With transition-state theory on ωB97M(2)//PBE0-D3(BJ), we obtain for the gas-phase reaction NiHI → Ni + HI (remark: not checked against measurements; the saddle lies below the separated products; spin-orbit coupling is treated only roughly; a ground state's spin is unsure) a log10 of the high-pressure rate constant in s⁻¹ (200 °C) of -8.0, a log10 of the high-pressure rate constant in s⁻¹ (300 °C) of -4.0 and a log10 of the high-pressure rate constant in s⁻¹ (400 °C) of -1.3.
With transition-state theory on ωB97M-V//PBE0-D3(BJ), we obtain for the gas-phase reaction SiH3(iBu) → SiH4 + Me2C=CH2 (remark: not checked against measurements) a log10 of the high-pressure rate constant in s⁻¹ (200 °C) of -20.6, a log10 of the high-pressure rate constant in s⁻¹ (300 °C) of -14.8 and a log10 of the high-pressure rate constant in s⁻¹ (400 °C) of -10.8.
Calculations on the gas-phase reaction WO2(NMe2)2 → WO2H(NMe2) + MeN=CH2 with transition-state theory on ωB97M(2)//PBE0-D3(BJ) (remark: not checked against measurements) yield a log10 of the high-pressure rate constant in s⁻¹ (200 °C) of -10.4, a log10 of the high-pressure rate constant in s⁻¹ (300 °C) of -6.3 and a log10 of the high-pressure rate constant in s⁻¹ (400 °C) of -3.4.
With transition-state theory on CCSD(T)//PBE0-D3(BJ), we obtain for the gas-phase reaction SnCl3(NHMe) → SnHCl3 + HN=CH2 (remark: not checked against measurements) a log10 of the high-pressure rate constant in s⁻¹ (200 °C) of -16.3, a log10 of the high-pressure rate constant in s⁻¹ (300 °C) of -11.2 and a log10 of the high-pressure rate constant in s⁻¹ (400 °C) of -7.6.
With transition-state theory on PBE0-D3(BJ), we obtain for the gas-phase reaction AlH2(OEt) → AlH + EtOH (remark: not checked against measurements) a log10 of the high-pressure rate constant in s⁻¹ (200 °C) of -17.9, a log10 of the high-pressure rate constant in s⁻¹ (300 °C) of -12.4 and a log10 of the high-pressure rate constant in s⁻¹ (400 °C) of -8.5.
With transition-state theory on r2SCAN-D4//PBE0-D3(BJ), we obtain for the gas-phase reaction Sn(OEt)4 → Sn(OH)(OEt)3 + C2H4 (remark: not checked against measurements) a log10 of the high-pressure rate constant in s⁻¹ (200 °C) of -12.0, a log10 of the high-pressure rate constant in s⁻¹ (300 °C) of -7.4 and a log10 of the high-pressure rate constant in s⁻¹ (400 °C) of -4.1.
With transition-state theory on ωB97M-V//PBE0-D3(BJ), we obtain for the gas-phase reaction SbH2(iPr) → SbH + C3H8 (remark: not checked against measurements; the products need a change of spin) a log10 of the high-pressure rate constant in s⁻¹ (200 °C) of -6.2, a log10 of the high-pressure rate constant in s⁻¹ (300 °C) of -2.8 and a log10 of the high-pressure rate constant in s⁻¹ (400 °C) of -0.3.
With transition-state theory on ωB97M-V//PBE0-D3(BJ), we obtain for the gas-phase reaction Be(OtBu)2 → Be(OH)(OtBu) + Me2C=CH2 (remark: not checked against measurements) a log10 of the high-pressure rate constant in s⁻¹ (200 °C) of -14.6, a log10 of the high-pressure rate constant in s⁻¹ (300 °C) of -9.6 and a log10 of the high-pressure rate constant in s⁻¹ (400 °C) of -6.1.
With transition-state theory on CCSD(T)//PBE0-D3(BJ), we obtain for the gas-phase reaction Zr(NHEt)(NMe2)3 → ZrH(NMe2)3 + HN=CHMe (remark: not checked against measurements; the saddle lies below the separated products) a log10 of the high-pressure rate constant in s⁻¹ (200 °C) of -5.5, a log10 of the high-pressure rate constant in s⁻¹ (300 °C) of -2.3 and a log10 of the high-pressure rate constant in s⁻¹ (400 °C) of 0.0.
With transition-state theory on CCSD(T)//PBE0-D3(BJ), we obtain for the gas-phase reaction SiF3(NiPr2) → SiF3(NHiPr) + propene (remark: not checked against measurements) a log10 of the high-pressure rate constant in s⁻¹ (200 °C) of -19.2, a log10 of the high-pressure rate constant in s⁻¹ (300 °C) of -13.4 and a log10 of the high-pressure rate constant in s⁻¹ (400 °C) of -9.4.
With transition-state theory on r2SCAN-D4//PBE0-D3(BJ), we obtain for the gas-phase reaction TeH(vinyl) → TeH2 + C2H2 (remark: not checked against measurements) a log10 of the high-pressure rate constant in s⁻¹ (200 °C) of -11.2, a log10 of the high-pressure rate constant in s⁻¹ (300 °C) of -6.7 and a log10 of the high-pressure rate constant in s⁻¹ (400 °C) of -3.5.
With transition-state theory on r2SCAN-D4//PBE0-D3(BJ), we obtain for the gas-phase reaction SiH3(NiPr2) → SiH4 + iPrN=CMe2 (remark: not checked against measurements) a log10 of the high-pressure rate constant in s⁻¹ (200 °C) of -17.3, a log10 of the high-pressure rate constant in s⁻¹ (300 °C) of -11.9 and a log10 of the high-pressure rate constant in s⁻¹ (400 °C) of -8.2.
Calculations on the gas-phase reaction Cu(NEtMe) → CuH + MeN=CHMe with transition-state theory on ωB97M-V//PBE0-D3(BJ) (remark: not checked against measurements) yield a log10 of the high-pressure rate constant in s⁻¹ (200 °C) of -1.5, a log10 of the high-pressure rate constant in s⁻¹ (300 °C) of 1.1 and a log10 of the high-pressure rate constant in s⁻¹ (400 °C) of 2.9.
With transition-state theory on PBE0-D3(BJ), we obtain for the gas-phase reaction SiH2I2 → SiI2 + H2 (remark: not checked against measurements) a log10 of the high-pressure rate constant in s⁻¹ (200 °C) of -14.2, a log10 of the high-pressure rate constant in s⁻¹ (300 °C) of -9.4 and a log10 of the high-pressure rate constant in s⁻¹ (400 °C) of -5.9.
With transition-state theory on PBE0-D3(BJ), we obtain for the gas-phase reaction SiH3(NsBu2) → SiH2 + HNsBu2 (remark: not checked against measurements; the saddle lies below the separated products) a log10 of the high-pressure rate constant in s⁻¹ (200 °C) of -15.8, a log10 of the high-pressure rate constant in s⁻¹ (300 °C) of -10.8 and a log10 of the high-pressure rate constant in s⁻¹ (400 °C) of -7.2.
Calculations on the gas-phase reaction Zr(nPr)(NMe2)3 → ZrH(NMe2)3 + propene with transition-state theory on r2SCAN-D4//PBE0-D3(BJ) (remark: not checked against measurements) yield a log10 of the high-pressure rate constant in s⁻¹ (200 °C) of -0.7, a log10 of the high-pressure rate constant in s⁻¹ (300 °C) of 1.7 and a log10 of the high-pressure rate constant in s⁻¹ (400 °C) of 3.4.
With transition-state theory on ωB97M-V//PBE0-D3(BJ), we obtain for the gas-phase reaction Te(NiPr2)2 → TeH(NiPr2) + iPrN=CMe2 (remark: not checked against measurements; unsure, as CCSD(T) disagrees) a log10 of the high-pressure rate constant in s⁻¹ (200 °C) of -9.7, a log10 of the high-pressure rate constant in s⁻¹ (300 °C) of -5.7 and a log10 of the high-pressure rate constant in s⁻¹ (400 °C) of -2.8.
With transition-state theory on ωB97M-V//PBE0-D3(BJ), we obtain for the gas-phase reaction SnMe3(OiPr) → SnMe3(OH) + propene (remark: not checked against measurements) a log10 of the high-pressure rate constant in s⁻¹ (200 °C) of -14.7, a log10 of the high-pressure rate constant in s⁻¹ (300 °C) of -9.7 and a log10 of the high-pressure rate constant in s⁻¹ (400 °C) of -6.2.
With transition-state theory on CCSD(T)//ωB97M-V, we obtain for the gas-phase reaction Bi(iPr)3 → BiH(iPr)2 + propene (remark: not checked against measurements) a log10 of the high-pressure rate constant in s⁻¹ (200 °C) of -10.6, a log10 of the high-pressure rate constant in s⁻¹ (300 °C) of -6.3 and a log10 of the high-pressure rate constant in s⁻¹ (400 °C) of -3.4.
Calculations on the gas-phase reaction Ge(nPr)Cl3 → GeHCl3 + propene with transition-state theory on ωB97M-V//PBE0-D3(BJ) (remark: not checked against measurements) yield a log10 of the high-pressure rate constant in s⁻¹ (200 °C) of -23.4, a log10 of the high-pressure rate constant in s⁻¹ (300 °C) of -17.0 and a log10 of the high-pressure rate constant in s⁻¹ (400 °C) of -12.4.
With transition-state theory on PBE0-D3(BJ), we obtain for the gas-phase reaction P(OiPr)3 → PH(OiPr)2 + Me2CO (remark: not checked against measurements) a log10 of the high-pressure rate constant in s⁻¹ (200 °C) of -13.9, a log10 of the high-pressure rate constant in s⁻¹ (300 °C) of -9.1 and a log10 of the high-pressure rate constant in s⁻¹ (400 °C) of -5.8.
Calculations on the gas-phase reaction BCl2(NMe2) → BHCl2 + MeN=CH2 with transition-state theory on ωB97M(2)//PBE0-D3(BJ) (remark: not checked against measurements) yield a log10 of the high-pressure rate constant in s⁻¹ (200 °C) of -17.2, a log10 of the high-pressure rate constant in s⁻¹ (300 °C) of -11.9 and a log10 of the high-pressure rate constant in s⁻¹ (400 °C) of -8.1.
Calculations on the gas-phase reaction InH2(iBu) → InH3 + Me2C=CH2 with transition-state theory on ωB97M(2)//PBE0-D3(BJ) (remark: not checked against measurements) yield a log10 of the high-pressure rate constant in s⁻¹ (200 °C) of -1.6, a log10 of the high-pressure rate constant in s⁻¹ (300 °C) of 1.0 and a log10 of the high-pressure rate constant in s⁻¹ (400 °C) of 2.8.
With transition-state theory on r2SCAN-D4//PBE0-D3(BJ), we obtain for the gas-phase reaction TeH(NEt2) → Te + HNEt2 (remark: not checked against measurements; the products need a change of spin) a log10 of the high-pressure rate constant in s⁻¹ (200 °C) of -0.4, a log10 of the high-pressure rate constant in s⁻¹ (300 °C) of 2.0 and a log10 of the high-pressure rate constant in s⁻¹ (400 °C) of 3.6.
With transition-state theory on CCSD(T)//PBE0-D3(BJ), we obtain for the gas-phase reaction SiH2(NMe2)2 → SiH(NMe2) + HNMe2 (remark: not checked against measurements) a log10 of the high-pressure rate constant in s⁻¹ (200 °C) of -18.0, a log10 of the high-pressure rate constant in s⁻¹ (300 °C) of -12.5 and a log10 of the high-pressure rate constant in s⁻¹ (400 °C) of -8.6.
Calculations on the gas-phase reaction Zr(MeCp)(OiPr)3 → Zr(MeCp)H(OiPr)2 + Me2CO with transition-state theory on ωB97M(2)//ωB97M-V (remark: not checked against measurements; the saddle lies below the separated products) yield a log10 of the high-pressure rate constant in s⁻¹ (200 °C) of -9.3, a log10 of the high-pressure rate constant in s⁻¹ (300 °C) of -5.5 and a log10 of the high-pressure rate constant in s⁻¹ (400 °C) of -2.8.
With transition-state theory on PBE0-D3(BJ), we obtain for the gas-phase reaction Cd(NEtMe)2 → CdH(NEtMe) + MeN=CHMe (remark: not checked against measurements) a log10 of the high-pressure rate constant in s⁻¹ (200 °C) of -5.7, a log10 of the high-pressure rate constant in s⁻¹ (300 °C) of -2.4 and a log10 of the high-pressure rate constant in s⁻¹ (400 °C) of -0.1.
With transition-state theory on r2SCAN-D4//PBE0-D3(BJ), we obtain for the gas-phase reaction Be(OMe)2 → BeH(OMe) + HCHO (remark: not checked against measurements; the saddle lies below the separated products) a log10 of the high-pressure rate constant in s⁻¹ (200 °C) of -12.1, a log10 of the high-pressure rate constant in s⁻¹ (300 °C) of -7.7 and a log10 of the high-pressure rate constant in s⁻¹ (400 °C) of -4.6.
Calculations on the gas-phase reaction GaH2(NHMe) → GaH3 + HN=CH2 with transition-state theory on ωB97M(2)//PBE0-D3(BJ) (remark: not checked against measurements) yield a log10 of the high-pressure rate constant in s⁻¹ (200 °C) of -5.5, a log10 of the high-pressure rate constant in s⁻¹ (300 °C) of -2.3 and a log10 of the high-pressure rate constant in s⁻¹ (400 °C) of 0.0.
Calculations on the gas-phase reaction AlH2(OEt) → AlH3 + MeCHO with transition-state theory on CCSD(T)//PBE0-D3(BJ) (remark: not checked against measurements; the saddle lies below the separated products) yield a log10 of the high-pressure rate constant in s⁻¹ (200 °C) of -4.8, a log10 of the high-pressure rate constant in s⁻¹ (300 °C) of -1.3 and a log10 of the high-pressure rate constant in s⁻¹ (400 °C) of 0.9.
With transition-state theory on CCSD(T)//ωB97M-V, we obtain for the gas-phase reaction B(iBu)3 → BH(iBu)2 + Me2C=CH2 (remark: not checked against measurements) a log10 of the high-pressure rate constant in s⁻¹ (200 °C) of -0.2, a log10 of the high-pressure rate constant in s⁻¹ (300 °C) of 2.2 and a log10 of the high-pressure rate constant in s⁻¹ (400 °C) of 3.8.
Calculations on the gas-phase reaction AlH2Br → AlH + HBr with transition-state theory on ωB97M-V//PBE0-D3(BJ) (remark: not checked against measurements) yield a log10 of the high-pressure rate constant in s⁻¹ (200 °C) of -17.6, a log10 of the high-pressure rate constant in s⁻¹ (300 °C) of -12.1 and a log10 of the high-pressure rate constant in s⁻¹ (400 °C) of -8.2.